Calculated properties

- Ir3Si4 in Pnma: G0W0 from r2SCAN τ_e at 2 eV (G₀W₀) 17.8 fs, electron IMFP at 2 eV (G0W0) 4.4 nm, electron IMFP at 5 eV (G0W0) 1.6 nm, hot-hole lifetime at 2 eV (G0W0) 13.7 fs, G0W0 hole inelastic mean free path at 2 eV 3.4 nm